First-principles data

* second saddle point on the aqueous H3PO4 pathway breaking the Hf-N bond of HfF3-NHHf(OH)3, a cluster model of a surface-oxidised nitride of Hf, 3 further explicit waters, etchant at 1 mol/L, a path on which the metal first binds the new group; at this point: Hf-N breaks: ωB97M-V/SMD//B3LYP-D4 bond order (Wiberg) of the Hf–N linkage to the departing fragment 0.09, q_IAO(central Hf) 1.86 e, IAO partial charge of the leaving nitrogen atom -0.98 e